Calculated properties

Formula; Space group; System; Functional; Remark; Result
zinc-blende CdS; F-43m, cubic; N interstitial (N_{i}), in the growth that favours it most, with chemical potentials relative to the elements of -1.03 eV for N; r2SCAN with HSE06 band edges; "a lower state may be missing; not checked against measurements"; "charge-state +2 formation energy (EF at the VB maximum) 3.37 eV; charge-state +1 formation energy (EF at the VB maximum) 3.20 eV; charge-state 0 formation energy (EF at the VB maximum) 4.65 eV; charge-state -1 formation energy (EF at the VB maximum) 7.18 eV; defect formation energy at mid-gap 4.26 eV"
reaction C2H2* + O* → CHC* + OH* on the Ni(111) surface; -; -; optB88-vdW//rev-vdW-DF2; not checked against measurements; reaction energy at infinite separation of the adsorbed species 0.52 eV
otherwise clean Si(001)-2×1; -; reaction H* + H* → H2(g) (recombinative desorption) at neighbouring atoms of two dimers in one row (Si-H and Si-H), 2.36 nm² cell; r2SCAN+rVV10; "not checked against measurements; a bare dimer is flat rather than buckled in some state; includes a rearrangement after desorption; the reference surface relaxed to a lower form"; ΔE_des of the gaseous product -0.16 eV
the first transition state in the aqueous cleavage of the Si-O bond of Si(OH)3-OSiH3 (a cluster model of SiO2) by water (helped by acetic acid); -; "3 further explicit waters, etchant at 1 mol/L, associative path; at this point: Si-O forms"; ωB97M-V/SMD//B3LYP-D4; -; "WBI of the Si–O bond to the leaving group 0.68; IAO charge on the central Si atom 1.91 e; q_IAO(leaving O) -1.03 e; Si-O WBO (bond being formed) 0.19"
the aqueous cleavage of the Si-N bond of Si(NH2)(OH)2-NH2 (a cluster model of silicon nitride) by F⁻; -; 3 further explicit waters, etchant at 1 mol/L, associative path; LC-ωPBE-D3(BJ)/SMD//B3LYP-D4; this method missed its lab check; "ΔGRC relative to isolated reactants (T = 25 °C) 26.2 kJ/mol; G_rel of the 1st TS (forming Si–F bond, 25 °C, zero at separated reactants) 65.8 kJ/mol; free-energy difference at 25 °C (first intermediate, an adduct, minus separated reactants) 43.8 kJ/mol; relative free energy of the second transition structure (H transfer) at 25 °C, with the sum of the isolated reactants set to zero 52.1 kJ/mol; relative free energy at 25 °C of the adduct formed as the second intermediate, with the sum of the isolated reactants set to zero 37.9 kJ/mol; G(INT3, adduct) − G(separated reactants) at 25 °C 31.6 kJ/mol"
CuCl2(001) surface; -; reaction Cu(C2H5)* + Cl* + C2H6(g) → Cu(C2H5)2* + HCl(g) at a top Cu atom (originally bonded to 4 Cl), 1.67 nm² cell; r2SCAN+rVV10; "not checked against measurements; a lower magnetic state may exist; a state may be metastable; an electron also moves, which the equation doesn't show; its electronic state is in doubt"; reaction energy for uptake of the ligand 1.54 eV
low-cristobalite SiO2 (101) facet terminated by single silanols at 4.9/nm²; -; adsorbed product of the step O-Hf(NEt2)3* → O-Hf(NHEt)(NEt2)2* + CH2=CH2 (earlier: Hf(NEt2)4 binds at O-H and loses NEt2 as HNEt2), coverage 0.61 per nm²; r2SCAN on r2SCAN+rVV10 geometries; the product may have lower forms; vacuum-level shift upon adsorption (vs. the adsorbate-free surface) -0.49 eV
amorphous indium zinc oxide with an atomic In:Zn ratio of 1:3; -; "Zn atom (bonded to 4 O; 2.99 Å from the defect) at an O vacancy (charge +2; the missing O was bonded to 2 In and 2 Zn; nearest metals Zn at 1.8 Å, Zn at 2.4 Å, In at 2.6 Å, Zn at 2.6 Å and In at 2.7 Å)"; LAK on r2SCAN geometries; "such values missed their lab check; a learned potential made the glass"; ⁶⁷Zn quadrupolar coupling constant C_Q 18.9 MHz